Compound, System, Functional, Remark, net spin polarization N↑ − N↓ in charge state 0 [μB], "Shortest bond length of the F atom, to Si, charge state 0 [Å]", "IAO charge of the F atom, charge state 0 [e]"
trivalent silicon defect (bonded to two Si and one O) capped with F near the (001) Si/HfO2 interface, "in the silicon layer, 0.6 Å away from interface 2 with HfO2, bottom (001) face", DFT-HSE06, one site in one model, 0.00, 1.609, -0.53